Calculated properties

- a-InGaZnO$_{4}$ (cooling rate 270 K/ps), O atom (bonded to 4 Zn at 1.95 to 2.02 Å), pristine structure from quench run 3: r²SCAN (remark: such values missed their lab check; a learned potential made the glass) ¹⁷O quadrupole coupling constant (C_Q) 2.21 MHz, asymmetry parameter η of the electric field gradient tensor 0.52